Computed values

Within r2SCAN meta-GGA, tetragonal Nb3Si is found to have an ωp of 1.97 eV, an rms Fermi velocity ⟨v_F²⟩^(1/2) of 2.10 ×10⁵ m/s, a ρ·λ of 28.8 ×10⁻¹⁶ Ω m², an ωp,min of 1.93 eV, a highest plasma frequency ωp in any direction of 2.04 eV and a best-axis ρλ of 27.4 ×10⁻¹⁶ Ω m².

Ga4Au3MgBa2 [#115] was studied in r2SCAN meta-GGA, where its ωp equals 4.36 eV, its rms Fermi velocity ⟨v_F²⟩^(1/2) equals 5.49 ×10⁵ m/s, its ρ·λ equals 15.2 ×10⁻¹⁶ Ω m², its ωp,min equals 3.69 eV, its highest plasma frequency ωp in any direction equals 4.66 eV and its best-axis ρλ equals 12.5 ×10⁻¹⁶ Ω m².

In2NbHf [#123] was studied in r2SCAN meta-GGA, where its ωp equals 4.63 eV, its rms Fermi velocity ⟨v_F²⟩^(1/2) equals 6.17 ×10⁵ m/s, its ρ·λ equals 15.1 ×10⁻¹⁶ Ω m², its ωp,min equals 4.17 eV, its highest plasma frequency ωp in any direction equals 4.84 eV and its best-axis ρλ equals 14.5 ×10⁻¹⁶ Ω m².

Within r2SCAN meta-GGA, Pd5CaP [#123] is found to have an ωp of 3.95 eV, an rms Fermi velocity ⟨v_F²⟩^(1/2) of 6.57 ×10⁵ m/s, a ρ·λ of 21.7 ×10⁻¹⁶ Ω m², an ωp,min of 3.80 eV, a highest plasma frequency ωp in any direction of 4.25 eV and a best-axis ρλ of 17.9 ×10⁻¹⁶ Ω m².